[HSE06] interstitial C in a stack of monoclinic HfO2(010) between TiN(001) electrodes with 3.7 extra O per nm², at interface 1, within the outer electrode plane, coverage 9.4×10¹³ cm⁻² (remark: one site in one model; not checked against measurements): formation energy at the electrode's Fermi level (against graphite) = 1.80 eV